Within DFT-LDA, the (100) surface of SrAgTeF [P4/nmm] (10.7 Å film) is found to have a calculated smallest direct gap of 0.739 eV.

Within HSEsol, a (010) slab of Ge3SSeTe [#8] (4.0 Å film) is found to have a calculated smallest direct gap of 1.594 eV.

Within N12-SX, a (100) slab of Cs2MgSnTe4 [#121] (13.6 Å film) is found to have a calculated smallest direct gap of 2.232 eV.

Within r2SCAN meta-GGA, the (010) surface of Ga3AlN2As2 [Cm] (3.5 Å film) is found to have a calculated smallest direct gap of 2.540 eV.

Within r2SCAN+D3(BJ), a 2D sheet of SnTeS4 [#31] (1 layer) is found to have a calculated smallest direct gap of 1.280 eV.

Within HSE06 hybrid DFT, a (010) slab of Tl4InI5 [#71] (3.4 Å film) is found to have a calculated smallest direct gap of 3.229 eV.

A 2D sheet of WSTe [#44] (2 layers) was studied in HISS, where its calculated smallest direct gap equals 1.718 eV and its hole mass (harmonic mean over directions) equals 2.128 m_e.

Within HSE06 hybrid DFT, a (101) slab of Ba3In2O4S2 [#139] (4.2 Å film) is found to have a calculated smallest direct gap of 2.102 eV.